DFT results

Compound & Space group & System & Functional & Remark & Result \\
\hline
substitution of Si by Cu at the coincidence interface formed by the Si-terminated (111) surface of CoSi$_{2}$ and the (0001) surface of β-Si$_{3}$N$_{4}$ & - & solute coverage 1 atom per 0.49 nm², 4:1 coincidence cell, 0° rotation, Si$_{3}$N$_{4}$ strained -1.2% and -1.2% & DFT-r2SCAN & this method missed its lab check; an idealized interface, with no sites tried inside the Si3N4; the fracture surfaces are metastable & Rice-Wang embrittlement energy per solute atom, signed negative for embrittlers and positive for cohesion enhancers, solute ending up on the CoSi$_{2}$ fracture surface 0.33 eV; segregation-induced change in W$_{sep}$ per unit area (solute staying on the CoSi$_{2}$ fracture surface) 0.11 J/m² \\
densified form of amorphous SiO$_{2}$ & - & one triplet O2 molecule, at one cell's bottleneck, in a ring of 9 Si and 9 O atoms, centred 2.08 Å from the nearest atom of the undisturbed glass, closest contact O to O 2.34 Å, at the transition state & r2SCAN+rVV10 & the glass is a bond-switching model; the search can miss sites where the gas takes an electron or reacts; a lower path may be missing & maximum guest harmonic frequency in the frozen-host approximation 1610 1/cm; harmonic vibrational frequency of the guest's 2nd highest mode with the glass atoms frozen 350 1/cm; 3rd highest guest harmonic frequency in the frozen-host approximation 290 1/cm; 4th highest harmonic vibrational wavenumber of the guest in the rigid glass 220 1/cm; 5th highest harmonic vibrational wavenumber of the guest in the rigid glass 200 1/cm \\
Si$_{3}$H$_{8}$(ads) → SiH$_{3}$SiHSiH$_{3}$(ads) + H(ads) on TiSi$_{2}$(111) (C54 phase, Si termination, Cl precoverage 10.3 nm⁻²) & - & supercell area of 1.36 nm² & rev-vdW-DF2 & this method missed its lab check on clean surfaces' barriers; the layer has a lower arrangement that the search missed; the surface itself rearranges; counts from the reactant's rearranged layer; the top may be too high, as its layer is in a higher form than the reactant's; may include a further rebuilding of the surface; the clean surface was searched harder than the layer; it binds differently on the clean surface; the clean surface's value is doubtful & transition-state destabilization relative to the clean surface, both energies referenced to the gas (positive = less stable) 2.31 eV \\
4H-SiC(0001), with one OH on each top Si atom & - & surface O atom (bonded to H and Si, and to Hf of the adsorbate; level with the adsorbate-free surface's top heavy atom; one of 2 alike) beside the adsorbed product of the step O-H* + HfCl4 → O-HfCl3* + HCl, coverage 1.02 per nm² & r2SCAN on r2SCAN+rVV10 geometries & an idealized termination; the product may have lower forms & Bader atomic charge q(O) in the electronic ground state -1.49 e; Bader charge on O in the core-hole state, including the charge of the hole -0.91 e; initial-state ΔBE(O 1s) range across like atoms (max − min) 0.15 eV \\
aqueous-phase complex formation equilibrium [La(H$_{2}$O)$_{9}$]³⁺ + C$_{2}$H$_{3}$O$_{2}$⁻ ⇄ [La(C$_{2}$H$_{3}$O$_{2}$)(H$_{2}$O)$_{8}$]²⁺ + H$_{2}$O & - & ligand, in any protonation state: acetate & ωB97M-V/SMD//B3LYP-D4 with 12 explicit outer waters & this method missed its lab check; the method's mean absolute error on like measurements is 1.8 log units & log₁₀ K$_{bind}$ (25 °C) 1.2; standard free energy of reaction (ΔG°_r, 25 °C) -6.8 kJ mol⁻¹ \\
clean Si(100)-p(2×2) with buckled dimers & - & O atom (in C6H15O3Si; bonded to C and Si, and to Si of the surface) of reacted Si(OEt)4 (split into C6H15O3Si (on Si) and C2H5O (on Si)), surface concentration Γ = 0.85 nm⁻² & r2SCAN ΔSCF on r2SCAN+rVV10 geometries & not checked against measurements; other products may be lower & O 1s binding energy minus that of O attached to C and Si in gas-phase Si(OC2H5)4 1.61 eV; initial-state part of the O 1s shift (relative to O bonded to C and Si in gaseous Si(OEt)4) 3.82 eV; final-state (screening) part of the O 1s shift (relative to O bonded to C and Si in gaseous Si(OEt)4) -2.21 eV \\
amorphous InGaZnO$_{4}$ (a-InGaZnO$_{4}$) & - & O atom (bonded to 2 Ga and 1 Zn; 3.51 Å from the defect) at an O vacancy holding two H (charge +2; as one H on metal and a hydroxyl; the missing O was bonded to 2 Ga and 1 Zn; nearest metals Ga at 1.8 Å, Ga at 1.9 Å, Zn at 2.5 Å, Zn at 3.9 Å and Ga at 3.9 Å) & HSE06 on r2SCAN geometries & such values missed their lab check; a learned potential made the glass & ¹⁷O quadrupolar coupling constant C_Q 5.00 MHz \\
theta-CuAl2 & I4/mcm & r2SCAN structure & DFT-r2SCAN & - & areal ballistic conductance for transport normal to the (001) plane 1.10 ×10¹⁵ S/m²; areal ballistic conductance for transport normal to the (100) plane 0.931 ×10¹⁵ S/m²; areal ballistic conductance for transport normal to the (110) plane 0.894 ×10¹⁵ S/m²; areal ballistic conductance for transport normal to the (101) plane 0.976 ×10¹⁵ S/m²; areal ballistic conductance for transport normal to the (111) plane 0.969 ×10¹⁵ S/m² \\
zinc-blende BP & F-43m & interstitial Si, neutral & DFT-r2SCAN & - & 2nd shortest Si-P interatomic distance around Si 2.33 Å; k$_{stretch}$(Si–P) for the 2nd closest P atom to Si 6.5 eV/Å²; interatomic distance r(Si–P) to the 3rd through 4th closest P atoms 2.46 Å; Si–P stretching force constant for the 3rd to 4th nearest P atoms 2.8 eV/Å² \\
clean (110) surface of RuAl & - & surface Ru atom (bonded to H, 6 Al and 4 Ru, and to C of the adsorbate; 0.1 Å above the adsorbate-free surface's top heavy atom; one of 2 alike) beside intact adsorbed NiCp2, surface concentration Γ = 1.00 nm⁻² & PBEsol ΔSCF on r2SCAN+rVV10 geometries & its lab check passed, but had no case like this; partly dissociated, with a bond stretched by over 18%; its calibration, in a metal, may not carry over & Ru 3d5/2 BE (vs. E$_{F}$, one-point calibration to experiment) 278.77 eV \\
gaseous benzaldehyde & - & C atom (bonded to H and 2 C; C-C 1.39 Å), molecule in vacuo & HSE06 ΔSCF on r2SCAN+rVV10 geometries & - & C 1s CEBE (vs. vacuum, calibrated to one measured line) 290.80 eV; C 1s CLS relative to C coordinated to 4 H in an isolated CH$_{4}$ molecule -0.04 eV \\
TiCl$_{4}$ on an unpassivated rutile GeO$_{2}$(110) surface & - & molecular adsorbate, areal density 0.93 nm⁻² & r2SCAN+rVV10 & not checked against measurements; partly dissociated, with a bond stretched by over 18%; depends on the slab's thickness; at best metastable, as a reacted form is lower in r2SCAN+rVV10 & E$_{slab}$+ads − E$_{slab}$ − E$_{ads}$,free -1.46 eV \\
HfO$_{2}$:Fe (Pca2₁, 18.8% cation-site substitution, 4.69% of O sites vacant for charge balance) & - & stress-free, one SQS (Hf$_{26}$Fe$_{6}$O$_{61}$), homogeneous switching, polar layers become spacers and spacers become polar & HSE06 on r2SCAN+rVV10 geometries & an electronic state is unsure & calculated VBM–CBM gap (at the transition state) 3.4 eV \\
zinc-blende GeSi & - & P$_{\mathrm{i}}$ & r2SCAN with HSE06 band edges & a lower state may be missing; a charge may not be stable & trap level E$_{t}$ − E$_{v}$ (+1/0) 0.48 eV; donor ionization energy (+1/0) 0.62 eV; acceptor ionization energy (0/−1) 0.66 eV; trap depth E$_{c}$ − E$_{t}$ (0/−1) 0.43 eV \\
CHCHC(C)O* + O* → CCHC(C)O* + OH* step on the (321) surface of Mo & - & - & RPBE//rev-vdW-DF2 & not checked against measurements & reaction energy for separately adsorbed reactants and products 0.29 eV \\
defect of charge +2 consisting of holes self-trapped as a peroxide in an amorphous oxide of indium, gallium and zinc in the atomic ratio 3:1:2 & - & on atoms within a few Å of an O site at the top of the valence band, originally bonded to Zn at 1.95 Å, Zn at 2.00 Å, In at 2.08 Å, Zn at 2.39 Å & DFT-HSE06 & a learned potential made the glass; not checked against measurements, and a related check on crystals missed; one site in one model & trap depth E$_{c}$ − E$_{t}$ (+2/0) 0.98 eV; trap level E$_{t}$ − E$_{v}$ (+2/0) 1.10 eV \\